Computed values

## In on B's site in free-standing monolayer h-BN
hybrid DFT (HSE06) results
remark: depends on the cell's size; not checked against measurements
E_f (q = 0) vs. solid In and α-B: 6.87 eV